First-principles data

* Al2Se2Te, sheet: DFT-PBEsol D(E) averaged from about 0.2 eV below to about 0.2 eV above E_F 0.211 states/eV per atom
* RuNiGe4 (space group R-3m), +1% biaxial strain in the (11-20) plane: DFT-PBE D(E) averaged from about 0.2 eV below to about 0.2 eV above E_F 0.477 states/eV per atom, E_strain 1.149 meV atom⁻¹, average in-plane stress (tensile positive) 1.042 GPa
* Sr-Ni-Ag compound SrNi2Ag3 (space group P6/mmm, no. 191), -0.5% biaxial strain in the (0001) plane: DFT (LDA) (remark: doubtful) D(E) averaged from about 0.2 eV below to about 0.2 eV above E_F 0.547 states/eV per atom
* ZrTiSi2 (space group Pmmn), at 8 GPa: DFT-PBE D(E) averaged from about 0.2 eV below to about 0.2 eV above E_F 0.371 states/eV per atom
* Au-Ag-Cu-In compound AuAgCu2In2 (space group P-6m2, no. 187): DFT-PBEsol D(E) averaged from about 0.2 eV below to about 0.2 eV above E_F 0.233 states/eV per atom
* ZrWC2 (zirconium tungsten carbide) (space group P-6m2, no. 187): LAK D(E) averaged from about 0.2 eV below to about 0.2 eV above E_F 0.554 states/eV per atom, Fermi velocity averaged over the Fermi surface 3.091 10⁵ m/s
* Y2CO (space group R-3m, no. 166): DFT-PBE (remark: doubtful) D(E) averaged from about 0.2 eV below to about 0.2 eV above E_F 0.101 states/eV per atom
* Fe-Co-Au compound Fe3CoAu2 (space group P3m1, no. 156): DFT-PBE D(E) averaged from about 0.2 eV below to about 0.2 eV above E_F 1.243 states/eV per atom, spin polarization around the Fermi energy -72.36 %, maximum site-projected spin moment 2.707 Bohr magnetons